Calculated properties

In3Al4P4As3 [#160] by DFT-PBEsol => mean atomic volume 24 A^3/atom
Ba2VInAl2S8 [P-42m] by PET-OMat-S (machine-learned potential) => mean atomic volume 28 A^3/atom